DFT results

SrAgAuZn2 (Imm2), 197Au Mössbauer spectrum by r²SCAN => quadrupole splitting (Au) -1.74 mm/s, field gradient Vzz (Au) -16.2 ×10²¹ V/m², field gradient's asymmetry (Au) 0.27
Fe3Ni12Pd (P4/mmm) by r²SCAN + spin-orbit coupling => magnetic anisotropy constant -0.13 MJ/m³, magnetic anisotropy energy -0.0099 meV per magnetic atom
CoNi2Pt (I-4m2) by r²SCAN + spin-orbit coupling => magnetic anisotropy constant 0.91 MJ/m³, magnetic anisotropy energy 0.091 meV per magnetic atom, magnetic anisotropy field 2.4 T, magnetic hardness parameter 1.14, bound on the energy product 176 kJ/m³
AgFeGa2Rh4 (P4/mmm) by r²SCAN + spin-orbit coupling => orbital moments (spins along c, Fe) 0.059 μB, orbital moments (spins along c, Rh) 0.020 μB, orbital moments (spins along a, Fe) 0.053 μB, orbital moments (spins along a, Rh) 0.026 μB
AlSb2Sc6 (P-62m) by r²SCAN => spin wave stiffness 543 meV Å², exchange stiffness 6.0 pJ/m
Ti2CS (P63/mmc) by r²SCAN + spin-orbit coupling (remark: The undoped crystal's own electrons and holes change the coefficient by 10 μV/K or more up to 10²¹ per cm³ at 300 K, up to 10²¹ at 600 K and up to 10²¹ at 900 K, and the second set's often at heavier doping and lower temperature too. Those values hang on the overlap, and on giving electrons and holes the same relaxation time. r2SCAN can close a real gap) => undoped Seebeck coefficient (a, 300 K) -19 μV/K, undoped Seebeck coefficient (a, 600 K) -23 μV/K, undoped Seebeck coefficient (c, 300 K) -27 μV/K, undoped Seebeck coefficient (c, 600 K) -41 μV/K, undoped Seebeck coefficient (c, 900 K) -48 μV/K
IrO8S2 (C2/m) by r²SCAN+rVV10 => sizes of spin moments (with spin-orbit coupling, Ir) 0.30 μB
MnRhTi4 (P4/mmm) by r²SCAN => Neel temperature 405 K
C7Ta2Y5 (Cmmm) by r²SCAN => energy above hull 23 meV/atom, cohesive energy 6.95 eV/atom, states at Fermi level 0.26 per eV per atom, unenhanced Sommerfeld coefficient 8.5 mJ/(mol K²), density 6.93 g/cm³, formation energy with spin-orbit coupling -0.534 eV/atom
Cd4MgTe5 (R3m), electron transport by HSE06 + spin-orbit coupling => highest power factor over relaxation time (300 K) 1.3 ×10¹⁰ W/(m K² s), highest power factor over relaxation time (600 K) 3.6 ×10¹⁰ W/(m K² s), highest power factor over relaxation time (900 K) 6.3 ×10¹⁰ W/(m K² s)
Na2HfGeTe4 (P2/m) by r²SCAN+rVV10 shifted to the HSE06 gap => direct absorption at 589 nm 51 per μm
Au(001) on LiGaO2(100) (β-NaFeO2 structure) by r²SCAN+rVV10 with HSE06 band edges => electron barrier 1.74 eV
Au4BiY (F-43m) by r²SCAN => field gradient Vzz (Au) -22.8 ×10²¹ V/m², field gradient's asymmetry (Au) 0.00, quadrupole coupling size (Au) 301 MHz, highest NQR line (Au) 151 MHz
Cd2Na14O9 (P-3), point defect Cd_i, in the growth limit that most favours this defect by r²SCAN with HSE06 band edges (remark: further charges may be stable) => formation energy with Fermi level at valence band top (charge +2) -2.91 eV, formation energy with Fermi level at valence band top (charge +1) -0.41 eV
F3IO (P2_12_12_1) by r²SCAN+rVV10 => rms displacement at 298 K (F, a) 0.169 Å, rms displacement at 298 K (F, b) 0.161 Å, rms displacement at 298 K (F, c) 0.163 Å
BaO3Sr2 (Immm), point defect Cl_O, Wyckoff site 4j, x = 0.5, y = 0, z = 0.18, optimal growth conditions for forming the defect by r²SCAN with HSE06 band edges (remark: further charges may be stable) => formation energy with Fermi level at valence band top (charge +1) -1.88 eV
BaAuInGe2 (I4mm) by r²SCAN => quadrupole coupling size (Au) 23.8 MHz, highest NQR line (Au) 11.9 MHz
PtRh5W2 (Amm2) by r²SCAN => field gradient Vzz (Pt) -3.83 ×10²¹ V/m², field gradient's asymmetry (Pt) 0.73
Y2TeO6 (P212121), electrons by HSE06 + spin-orbit coupling => Seebeck coefficient at 300 K (doping 1e+21 per cm³) -12 μV/K
BaCeAuTeSe2 (Cmcm), 197Au Mössbauer spectrum by r²SCAN+rVV10 => quadrupole splitting (Au) 0.68 mm/s, field gradient Vzz (Au) 5.67 ×10²¹ V/m², field gradient's asymmetry (Au) 0.89
Ba4O10Pu3 (I4/mmm) by r²SCAN => sizes of spin moments (with spin-orbit coupling, Pu) 3.42 μB
CrNb3(PO4)6 (R3), at 300 K by r²SCAN+U => frequency below which heat is carried in 100 nm grains (50%) 89 cm-1, frequency below which heat is carried in 100 nm grains (90%) 271 cm-1
Ag2AuMg (I-4m2) by r²SCAN => field gradient Vzz (Au) 1.63 ×10²¹ V/m², field gradient's asymmetry (Au) 0.00, quadrupole coupling size (Au) 21.6 MHz, highest NQR line (Au) 10.8 MHz
In2O7Zn4 (P6_3/mmc), holes by r²SCAN + spin-orbit coupling (remark: The undoped crystal's own electrons and holes change the coefficient by 10 μV/K or more up to 10¹⁸ per cm³ at 900 K, and the second set's often at heavier doping and lower temperature too. Those values hang on the gap, and on giving electrons and holes the same relaxation time. r2SCAN usually makes a gap too narrow) => Seebeck coefficient at 900 K (doping 1e+18 per cm³) 546 μV/K
BrCe2Cl3H2 (P3m1) by HSE06 => calculated least direct gap 4.12 eV
CaGe2Ir2 (I4/mmm) by r²SCAN => quadrupole coupling size (Ir) 75.4 MHz, highest NQR line (Ir) 37.7 MHz
In7GaP8 (F-43m), interstitial In by r²SCAN+rVV10 with HSE06 band edges (remark: further charges may be stable) => transition level above valence band (+3/+2) 0.25 eV, transition level below conduction band (+3/+2) 1.15 eV, transition level above valence band (+2/+1) 0.50 eV, transition level below conduction band (+2/+1) 0.90 eV, transition level above valence band (+1/0) 1.40 eV, transition level below conduction band (+1/0) 0.01 eV
Ba7SrAu3 (Cm) by r²SCAN+rVV10 => field gradient Vzz (Sr) 0.33 ×10²¹ V/m², field gradient's asymmetry (Sr) 0.56, quadrupole coupling size (Sr) 2.40 MHz, highest NQR line (Sr) 0.389 MHz
Eu2IrLiO6 (P2_1/c) by r²SCAN => quadrupole coupling size (Ir) 69.4 MHz, highest NQR line (Ir) 36.7 MHz
InAsSb (Sb fraction 0.3125)/AlGaSb (Al fraction 0.8125) interface, strained to InAs0.6875Sb0.3125 (001) by HSE06 + spin-orbit coupling => hole barrier from the first layer into the second 0.006 eV, calculated first layer's gap 0.073 eV
In3NiPt2Sc3 (P-62m) by r²SCAN => field gradient Vzz (Pt) 34.7 ×10²¹ V/m², field gradient's asymmetry (Pt) 0.00
Hf2Ta3Ir (P63/mmc) by r²SCAN => field gradient Vzz (Ir) -9.34 ×10²¹ V/m², field gradient's asymmetry (Ir) 0.00, quadrupole coupling size (Ir) 184 MHz, highest NQR line (Ir) 92.1 MHz